Simulation summary

pristine cobalt (0001) substrate, Co atom (bonded to 2 C, and to 4 Co of the surface) of intact adsorbed CoCp2, coverage = 1.19/nm2 | PBEsol ΔSCF on r2SCAN+rVV10 geometries (remark: its lab check passed, but had no case like this; partly dissociated, with a bond stretched by over 18%; its calibration, in a metal, may not carry over; at best metastable, as a reacted form is lower; about the mean of a spin-split line; less sure for a transition metal in a compound) | Co 2p3/2 binding energy (referenced to the Fermi level, calibrated to one measured line) 777.71 eV